Computed values

| Compound | Space group | Method | Formation energy per atom [eV per atom] |
|---|---|---|---|
| RbLiGeF6 | P312 | hybrid DFT (HSE06) | -2.88 |